Simulation summary

1. InCrCl₆ (indium chromium chloride) (C2, No. 5), at 300 K: r²SCAN+U+rVV10 a-axis lattice thermal conductivity 4.5 W/m·K, lattice thermal conductivity κl in the b direction 4.3 W/m·K, κph ∥ c 1.3 W/m·K
2. lanthanum(III) molybdate (C2/c, No. 15), at 300 K: r2SCAN a-axis lattice thermal conductivity 1.7 W/m·K, lattice thermal conductivity κl in the b direction 1.3 W/m·K, κph ∥ c 1.3 W/m·K
3. SrMgO₂ (strontium magnesium oxide) (Pnma, No. 62), at 300 K: r2SCAN a-axis lattice thermal conductivity 6.8 W/m·K, lattice thermal conductivity κl in the b direction 9.3 W/m·K, κph ∥ c 4.6 W/m·K
4. ScGaCr2O6 (R3), at 600 K: r²SCAN+U κL 7.5 W/m·K, phonon thermal conductivity of the isotopically pure crystal 7.5 W/m·K, κph with boundary scattering for 100 nm grains 5.3 W/m·K, thermal diffusivity α (lattice only) 2.0 mm²/s, constant-volume heat capacity 3.74 MJ/(m³ K), heat-capacity-weighted anharmonic phonon linewidth as a percentage of frequency 2.6
5. Ba₂TaAs₃ (barium tantalum arsenide) (Cmcm, No. 63), at 300 K: r²SCAN+rVV10 (remark: metallic, and in good metals electrons carry most of the heat; the lattice part leaves out scattering by electrons, so may be too high) κL 2.4 W/m·K, phonon thermal conductivity of the isotopically pure crystal 2.4 W/m·K, κph with boundary scattering for 100 nm grains 1.9 W/m·K, thermal diffusivity α (lattice only) 1.7 mm²/s, constant-volume heat capacity 1.41 MJ/(m³ K), heat-capacity-weighted anharmonic phonon linewidth as a percentage of frequency 1.2
6. GdVO4 (P4/nbm), at 600 K: r2SCAN κL 3.5 W/m·K, phonon thermal conductivity of the isotopically pure crystal 3.6 W/m·K, κph with boundary scattering for 100 nm grains 3.0 W/m·K, thermal diffusivity α (lattice only) 1.1 mm²/s, constant-volume heat capacity 3.14 MJ/(m³ K), heat-capacity-weighted anharmonic phonon linewidth as a percentage of frequency 4.7
7. Ba2MnSi2O7 (P-421m), at 300 K: r²SCAN+U a-axis lattice thermal conductivity 2.7 W/m·K, lattice thermal conductivity κl in the b direction 2.7 W/m·K, κph ∥ c 2.1 W/m·K
8. Sr₃CaMnO₆ (strontium calcium manganese oxide) (R3̄c, No. 167), at 300 K: r²SCAN+U a-axis lattice thermal conductivity 5.7 W/m·K, lattice thermal conductivity κl in the b direction 5.7 W/m·K, κph ∥ c 8.6 W/m·K
9. Fe₃O₂(PO₄)₂ (P2₁/c, No. 14), at 600 K: r²SCAN+U κL 1.9 W/m·K, phonon thermal conductivity of the isotopically pure crystal 1.9 W/m·K, κph with boundary scattering for 100 nm grains 1.8 W/m·K, thermal diffusivity α (lattice only) 0.60 mm²/s, constant-volume heat capacity 3.18 MJ/(m³ K), heat-capacity-weighted anharmonic phonon linewidth as a percentage of frequency 6.1
10. Y₂FeRuO₇ (yttrium iron ruthenium oxide) (Imma, No. 74), at 300 K: r²SCAN+U a-axis lattice thermal conductivity 3.1 W/m·K, lattice thermal conductivity κl in the b direction 3.0 W/m·K, κph ∥ c 2.9 W/m·K
11. Ag₃Bi₃MnSe₈ (silver bismuth manganese selenide) (R3̄m, No. 166), at 300 K: r²SCAN+rVV10 (remark: metallic, and in good metals electrons carry most of the heat; the lattice part leaves out scattering by electrons, so may be too high) a-axis lattice thermal conductivity 0.95 W/m·K, lattice thermal conductivity κl in the b direction 0.95 W/m·K, κph ∥ c 0.71 W/m·K
12. tantalum(V) oxybromide (C2/m, No. 12), at 600 K: r²SCAN+rVV10 lattice thermal conductivity κl in the b direction 4.1 W/m·K
13. Na₂FeF₅ (sodium iron fluoride) (C2/c, No. 15), at 300 K: r²SCAN+U a-axis lattice thermal conductivity 1.4 W/m·K, lattice thermal conductivity κl in the b direction 1.3 W/m·K, κph ∥ c 1.9 W/m·K
14. GaGeMoO₆ (P4₂nm, No. 102), at 600 K: r²SCAN+U κL 7.9 W/m·K, phonon thermal conductivity of the isotopically pure crystal 8.0 W/m·K, κph with boundary scattering for 100 nm grains 6.1 W/m·K, thermal diffusivity α (lattice only) 2.1 mm²/s, constant-volume heat capacity 3.72 MJ/(m³ K), heat-capacity-weighted anharmonic phonon linewidth as a percentage of frequency 3.6
15. α-SrGe(PO₄)₂, at 600 K: r2SCAN κL 2.0 W/m·K, phonon thermal conductivity of the isotopically pure crystal 2.0 W/m·K, κph with boundary scattering for 100 nm grains 1.8 W/m·K, thermal diffusivity α (lattice only) 0.67 mm²/s, constant-volume heat capacity 2.91 MJ/(m³ K), heat-capacity-weighted anharmonic phonon linewidth as a percentage of frequency 4.2
16. Ga2TeSe2 (I41md), at 600 K: r²SCAN+rVV10 a-axis lattice thermal conductivity 1.5 W/m·K, lattice thermal conductivity κl in the b direction 1.5 W/m·K, κph ∥ c 1.4 W/m·K
17. Mg2TeSe (R3m), at 300 K: r²SCAN+rVV10 κL 12 W/m·K, phonon thermal conductivity of the isotopically pure crystal 13 W/m·K, κph with boundary scattering for 100 nm grains 6.2 W/m·K, thermal diffusivity α (lattice only) 9.4 mm²/s, constant-volume heat capacity 1.30 MJ/(m³ K), heat-capacity-weighted anharmonic phonon linewidth as a percentage of frequency 0.85
18. Al₂MoO₆ (aluminum molybdenum oxide) (P4₂/mnm, No. 136), at 300 K: r2SCAN a-axis lattice thermal conductivity 12 W/m·K, lattice thermal conductivity κl in the b direction 12 W/m·K, κph ∥ c 9.8 W/m·K
19. Cd4BeSe5 (I-4), at 300 K: r²SCAN+rVV10 κL 3.9 W/m·K, phonon thermal conductivity of the isotopically pure crystal 4.0 W/m·K, κph with boundary scattering for 100 nm grains 1.7 W/m·K, thermal diffusivity α (lattice only) 2.6 mm²/s, constant-volume heat capacity 1.51 MJ/(m³ K), heat-capacity-weighted anharmonic phonon linewidth as a percentage of frequency 1.4
20. Mg₃Ni₃MnO₈ (magnesium nickel manganese oxide) (R3̄m, No. 166), at 600 K: r²SCAN+U κL 6.2 W/m·K, phonon thermal conductivity of the isotopically pure crystal 6.3 W/m·K, κph with boundary scattering for 100 nm grains 4.8 W/m·K, thermal diffusivity α (lattice only) 1.6 mm²/s, constant-volume heat capacity 3.95 MJ/(m³ K), heat-capacity-weighted anharmonic phonon linewidth as a percentage of frequency 3.0
21. NiCo₂F₆ (nickel cobalt fluoride) (P4₂/mnm, No. 136), at 300 K: r²SCAN+U κL 11 W/m·K, phonon thermal conductivity of the isotopically pure crystal 11 W/m·K, κph with boundary scattering for 100 nm grains 8.0 W/m·K, thermal diffusivity α (lattice only) 3.5 mm²/s, constant-volume heat capacity 3.06 MJ/(m³ K), heat-capacity-weighted anharmonic phonon linewidth as a percentage of frequency 2.0
22. Mg2GaSbO6 (R3), at 600 K: r2SCAN a-axis lattice thermal conductivity 5.4 W/m·K, lattice thermal conductivity κl in the b direction 5.4 W/m·K, κph ∥ c 6.1 W/m·K
23. Ba₃SrCa₂Te₆ (barium strontium calcium telluride) (C2/m, No. 12), at 600 K: r²SCAN+rVV10 κL 2.1 W/m·K, phonon thermal conductivity of the isotopically pure crystal 2.1 W/m·K, κph with boundary scattering for 100 nm grains 1.6 W/m·K, thermal diffusivity α (lattice only) 1.9 mm²/s, constant-volume heat capacity 1.08 MJ/(m³ K), heat-capacity-weighted anharmonic phonon linewidth as a percentage of frequency 3.6
24. ZnSnSbP (Cc, No. 9), at 600 K: r²SCAN+rVV10 κL 5.9 W/m·K, phonon thermal conductivity of the isotopically pure crystal 6.1 W/m·K, κph with boundary scattering for 100 nm grains 3.2 W/m·K, thermal diffusivity α (lattice only) 3.9 mm²/s, constant-volume heat capacity 1.54 MJ/(m³ K), heat-capacity-weighted anharmonic phonon linewidth as a percentage of frequency 1.4
25. MgIn₂P₂ (magnesium indium phosphide) (P6₃/mmc, No. 194), at 300 K: r2SCAN (remark: metallic, and in good metals electrons carry most of the heat; the lattice part leaves out scattering by electrons, so may be too high) a-axis lattice thermal conductivity 2.3 W/m·K, lattice thermal conductivity κl in the b direction 2.3 W/m·K, κph ∥ c 3.0 W/m·K
26. BiAsO4 (I41/a), at 600 K: r2SCAN a-axis lattice thermal conductivity 1.6 W/m·K, lattice thermal conductivity κl in the b direction 1.6 W/m·K, κph ∥ c 1.2 W/m·K
27. KGa(SeO3)2 (Pnma), at 600 K: r2SCAN a-axis lattice thermal conductivity 1.0 W/m·K, lattice thermal conductivity κl in the b direction 2.0 W/m·K, κph ∥ c 0.77 W/m·K
28. SrCu₂(TeO₃)₂Cl₂ (P2₁, No. 4), at 600 K: r2SCAN a-axis lattice thermal conductivity 0.97 W/m·K, lattice thermal conductivity κl in the b direction 0.90 W/m·K, κph ∥ c 0.97 W/m·K
29. KCaBe₂(BO₃)₂F (P3̄1c, No. 163), at 300 K: r2SCAN a-axis lattice thermal conductivity 5.3 W/m·K, lattice thermal conductivity κl in the b direction 5.3 W/m·K, κph ∥ c 3.2 W/m·K
30. alpha-beryllium iodide (Ibam, No. 72), at 600 K: r²SCAN+rVV10 κL 0.71 W/m·K, phonon thermal conductivity of the isotopically pure crystal 0.71 W/m·K, κph with boundary scattering for 100 nm grains 0.67 W/m·K, thermal diffusivity α (lattice only) 0.60 mm²/s, constant-volume heat capacity 1.18 MJ/(m³ K), heat-capacity-weighted anharmonic phonon linewidth as a percentage of frequency 7.0
31. BaMoSbO₆ (P312, No. 149), at 300 K: r²SCAN+U a-axis lattice thermal conductivity 4.0 W/m·K, lattice thermal conductivity κl in the b direction 4.0 W/m·K, κph ∥ c 2.0 W/m·K
32. SrCaSb (strontium calcium antimonide) (I4/mmm, No. 139), at 600 K: r²SCAN+rVV10 κL 2.1 W/m·K, phonon thermal conductivity of the isotopically pure crystal 2.1 W/m·K, κph with boundary scattering for 100 nm grains 1.7 W/m·K, thermal diffusivity α (lattice only) 1.7 mm²/s, constant-volume heat capacity 1.21 MJ/(m³ K), heat-capacity-weighted anharmonic phonon linewidth as a percentage of frequency 3.0